Computed values

C3≡Si• center with its central Si replaced by As near the polar-face 4H-SiC/SiO2 interface, 4H-SiC(0001) Si-face/SiO2, interface no. 1, 0.8 Å on the semiconductor side by HISS (remark: one site in one model; one charge is only metastable; the same calculation in HSE06 missed its lab check) → ε(+2/+1) − E_VBM, 4H-SiC -0.26 eV